First-principles data

| Compound | Symmetry | Case | Functional | Result |
|---|---|---|---|---|
| GaSnTaS5 | P-1 | - | r2SCAN+rVV10 | volume 22.5 Å³ per atom |
| RbEuS2 | R-3m | (10-17) facet | DFT (r2SCAN) | surface energy 0.42 J/m² |